First-principles data

At the ωB97M-V//ωB97X-D3(BJ) level, the gas-phase dissociative ionization e⁻ + In(iPr-fmd)2 → In(iPr-fmd) + iPr-fmd⁺ (rearranged) + 2 e⁻ (iPr-fmd: N,N'-diisopropylformamidinato) (remark: not checked against measurements) shows a thermodynamic threshold (T = 0 K) of 7.18 eV.